Computed values

AlN: AlN with 1 Ge added, and 1 Al and 2 N removed, in charge state −1, structure 6c3cfd by DFT (r2SCAN) → energy relative to the initial configuration -1.72 eV
Ir2GeSi [Pmc21] by DFT (r2SCAN) → ΔEf -0.51 eV/atom
YFe2B2 [I4/mmm] by DFT (r2SCAN) (remark: the magnetic order is undecided) → net magnetization 0.59 μB/atom
Si: silicon with 2 Pt and 2 H added, in charge state −2, structure 2c0b57 by PBEsol → energy relative to the initial configuration -0.49 eV
La2ThN3 [I4/mmm] by DFT (PBE) → net magnetization 0.00 μB/atom
t-sodium tetrathioantimonate by DFT (r2SCAN) → computed bandgap energy 2.43 eV
GaN: the GaN(10−10) surface with 1 Ga and 4 H added, structure 33d813 by PBEsol → energy relative to the initial configuration -2.04 eV
crystal of SnS grown at anion share 1 and a temperature of 450 °C, with sodium doping of 10^19.85 per cm³ by r2SCAN (remark: in holes, at the solubility limit) → log₁₀(doping limit/cm⁻³) 20.40
Cd4SiS6 [Cc] by hybrid DFT (HSE06) → computed smallest direct gap 2.58 eV; vs measured: band gap = 2.75 eV (monoclinic)
crystal of InP grown at anion share 0.7 and a temperature of 1000 °C, with magnesium doping of 10^18.4 per cm³ by HSE (33% exact exchange) defect and phase energies in mass action → log10 of the solid solubility limit in atoms/cm³ 19.55, supersaturation of the dopant -0.262 eV
ThAl2 [P6/mmm], (0001) surface by r2SCAN+rVV10 → surface energy σ 1.88 J m⁻²
Tl5TeI3 [P1] by r2SCAN+rVV10 → computed bandgap energy 1.58 eV
vacancy-ordered double perovskite rubidium hexachlorotellurate(IV) by DFT (r2SCAN) → density 3.10 g/cm3, decomposition energy ΔEd (compound minus competing phases) -76 meV per atom, energy of cohesion 2.77 eV/atom; vs measured: density = 3.16 g/cm³ (K2PtCl6 type, 298 K, under carbon tetrachloride, pycnometry)
YAgTe2 [Pnma] by hybrid DFT (HSE06) → computed smallest direct gap 1.88 eV
CsTc2P2 [I4/mmm] by DFT (PBE) → density 5.64 g/cm3, decomposition energy ΔEd (compound minus competing phases) 61 meV per atom, energy of cohesion 4.71 eV/atom, DOS at the Fermi level 0.90 per eV per atom
CsLi4Pb2Cl13 [P1] by r2SCAN+rVV10 → cell volume per atom 24.6 Å^3/atom
CuGaI4 [I-4] by HSE06+D3 → net magnetization 0.00 μB/atom
Li2TiCl6 [C2/m], (001) surface by r2SCAN+rVV10 → ionization energy 8.32 eV
BaSrAuSn [F-43m] by DFT (r2SCAN) → ΔEf -0.69 eV/atom
BaLuSb [I4/mmm] by r2SCAN+rVV10 → ΔEf -0.96 eV/atom
RbNaMg2H6 [Fm-3m] by DFT (r2SCAN) → cell volume per atom 12.5 Å^3/atom
ZrNCl [P4/nmm], (001) surface by HSE06, with the vacuum from r2SCAN+rVV10 → IP_HSE06 8.25 eV, E_vac − E_CBM (HSE06, most stable face) 5.52 eV
Lu3InTe5(001) surface [P21/m] by r2SCAN+rVV10 → surface energy σ 0.25 J m⁻²
Pt3B [C2/m] by DFT (r2SCAN) → net magnetization 0.00 μB/atom
zircon-type lanthanum orthovanadate by DFT (r2SCAN) → ΔEf -3.29 eV/atom
Ba2ZnP2 [Ibam] by r2SCAN+rVV10 → net magnetization 0.00 μB/atom
Th2COF2 [P2/m] by r2SCAN+rVV10 → ΔEf -3.13 eV/atom
Na2TlCuO2 [I4/mmm], (112) surface by r2SCAN+rVV10 → electron affinity χ at the slab's level of theory 2.87 eV, ionization energy calculated with the slab's functional 3.18 eV
magnesium metasilicate ilmenite by hybrid DFT (HSE06) → computed bandgap energy 8.14 eV; vs measured: MgSiO3 (enstatite, Pbca): band gap = 8.8 eV (300 K, normal-incidence specular reflectance)
SrCu2Si [P63/mmc] by r2SCAN+rVV10 → ΔEf -0.31 eV/atom
NaAlGe3O8 [Cm] by DFT (r2SCAN) → ΔEf -2.14 eV/atom
La2CeO4S [R-3m] by r2SCAN+U → cell volume per atom 17.4 Å^3/atom